Ba2 Cd1 Se3 (Pnma), neutral Se vacancy (V_Se), selenium chemical potential at its upper limit; r2SCAN+rVV10; E_form: 3.14 eV
SrSnO3 (R-3), neutral Sn vacancy, Sn-rich; r2SCAN meta-GGA; E_form: 10.49 eV
As1 In1 Se1 (Pnma), neutral Se vacancy (V_Se), selenium chemical potential at its upper limit; r2SCAN+rVV10; E_form: 1.80 eV
Bi2 Pb4 Se7 (R-3m), neutral Se vacancy (V_Se), selenium chemical potential at its upper limit; r2SCAN+rVV10; E_form: 2.10 eV
Ca1 Fe2 O12 Si4 (C2), neutral O vacancy (V_O), oxygen chemical potential at its upper limit; r2SCAN+U; E_form: 4.15 eV
O20 Sn1 Ti9 (C2/m), neutral O vacancy (V_O), oxygen chemical potential at its upper limit; r2SCAN meta-GGA; E_form: 4.18 eV
As1 In1 Se1 Zn1 (I212121), neutral Se vacancy (V_Se), selenium chemical potential at its upper limit; r2SCAN meta-GGA; E_form: 2.92 eV
Ag1 In1 S4 Zn2 (I-42m), neutral S vacancy (V_S), sulfur chemical potential at its upper limit; r2SCAN+rVV10; E_form: 2.55 eV